DFT results

crystal, space group, case, theory, remark, surface formation energy [J/m^2]
RbAgI₂ (100), #119, thickness t = 6.7 Å, r2SCAN meta-GGA, doubtful: the cell's symmetry or starting geometry may have kept it from a lower structure, 0.3